r²SCAN predicts that Hg2Li7 [P-3m1, #164] has a cell volume per atom of 17.4 A^3/atom.
r²SCAN gives Cr5Si [P-3m1, #164] a cell volume per atom of 12.1 A^3/atom.
r²SCAN predicts that PbBe35(CN2)36 [I-42m] has a cell volume per atom of 9.7 A^3/atom.
r²SCAN predicts that Y3Fe5Al19 [Cmcm] has a cell volume per atom of 16.4 A^3/atom.
r²SCAN gives HeTa54 [P-4m2] (no spin) a cell volume per atom of 17.8 A^3/atom.
r2SCAN+rVV10 gives Sn3In8RuMg4As16 [I-4m2, #119] a cell volume per atom of 27.2 A^3/atom.
r2SCAN+rVV10 gives NbMn2S6 [C2/m, #12] a cell volume per atom of 18.9 A^3/atom.
r²SCAN gives Sc5SiSe4 [I4/m] a cell volume per atom of 20.5 A^3/atom.